optB86b-vdW+SOC run on rhombohedral Zr₂CrN in R-3m finished: magnetization M = 0.8 μB per atom
LDA run on ZrTiFe4 in F-43m (remark: doubtful) finished: magnetization M = 1.0 μB per atom
r2SCAN run on tetragonal Ru₂Co₂PtNi in P4/mmm finished: magnetization M = 1.1 μB per atom
PBEsol+SOC run on trigonal Re₃Se₄Te₂ in P-3m1 finished: magnetization M = 0.2 μB per atom
rev-vdW-DF2 run on rhombohedral MnWF₆ in R-3 finished: magnetization M = 0.4 μB per atom
v2-sregTM run on tetragonal Mn₃FeAl₄ in P4/mmm, +3% biaxial strain in the (110) plane, other dimensions held finished: magnetization M = 0.9 μB per atom
HSE06 run on tetragonal ScRuCo₂C in P4/mmm finished: magnetization M = 0.5 μB per atom
LDA run on FePtNi in I4mm finished: magnetization M = 1.2 μB per atom
WC run on cubic Fe₃ZnC in Pm-3m finished: magnetization M = 0.9 μB per atom
r²SCAN+rVV10 run on hexagonal FeNiP in P-62m finished: magnetization M = 0.7 μB per atom
HSE06 run on rhombohedral PtNi in R-3m, on the lattice of CuNi finished: magnetization M = 0.6 μB per atom [measured: unstrained PtNi (disordered, Fm-3m): saturation moment per atom = 0.25 μB (disordered, vibrating sample magnetometer)]
PBEsol+U+SOC run on trigonal BaMnWO₆ in P312 finished: magnetization M = 0.3 μB per atom
r2SCAN run on tetragonal ZrPtCoZn in I-4m2 finished: magnetization M = 0.3 μB per atom
PBEsol run on orthorhombic MnW₃B₈ in Fmmm (remark: not the ground state) finished: magnetization M = 0.3 μB per atom
PBEsol+SOC run on tetragonal Co₃CuAl₂ in P4mm finished: magnetization M = 0.4 μB per atom
PBEsol run on tetragonal CoNiZn₂ in P4/mmm finished: magnetization M = 0.2 μB per atom